Simulation summary

| Crystal | Case | Theory | Remark | Result |
|---|---|---|---|---|
| elementary step CH3CH2I* → CH3CHI* + H* on I-covered Mo(110) with 5.3 preadsorbed I atoms per nm² | surface cell area 1.12 nm² | harmonic transition-state theory on optB88-vdW//rev-vdW-DF2 | the same calculation in rev-vdW-DF2 missed its lab check on clean surfaces' barriers; the layer rearranges into a higher form than its reference, and a lower one may exist; the barrier may be too high, as the path starts above the reactants' lowest state | log10 of the reverse rate constant in s⁻¹ at 300 °C, per site at unit coverages 7.0 |
| reaction RhCl(CO)2* + B* → Rh(CO)2* + BCl* on the Rh(111) surface | - | harmonic transition-state theory on RPBE//rev-vdW-DF2 | a ligand is bound by another atom than usual | log10 of the reverse rate constant in s⁻¹ at 300 °C, per site at unit coverages 4.9 |
| the reaction CH3CH2I* → CH3CHI* + H* on Ir(111) precovered with 1.9 hfac per nm² | 1.61 nm² cell, hfac: hexafluoroacetylacetonate | harmonic transition-state theory on RPBE//rev-vdW-DF2 | - | log10 of the reverse rate constant in s⁻¹ at 300 °C, per site at unit coverages 9.0 |
| SiH3Cl* → SiH2Cl* + H* step on a NiSi(111) slab with Ni/Si termination and 1.3 iPr-amd per nm² already adsorbed | 1.54 nm² cell, iPr-amd: N,N'-diisopropylacetamidinate | harmonic transition-state theory on r2SCAN+rVV10//rev-vdW-DF2 | the same calculation in rev-vdW-DF2 missed its lab check on clean surfaces' barriers; getting through the layer probably has a higher barrier; no saddle, as the path falls straight to the products | log10 of the reverse rate constant in s⁻¹ at 300 °C, per site at unit coverages 2.1; log₁₀ of the reaction probability per gas-surface collision at 300 °C, without blocking by the layer -0.1 |
| surface reaction CH3OH* → CH3O* + H* over Ru(0001) at a Me-amd coverage of 3.1 per nm² | 1.59 nm² cell, Me-amd: N,N'-dimethylacetamidinate | harmonic transition-state theory on RPBE//rev-vdW-DF2 | - | log10 of the reverse rate constant in s⁻¹ at 300 °C, per site at unit coverages 5.4; log₁₀ of the reaction probability per gas-surface collision at 300 °C, without blocking by the layer -19.4 |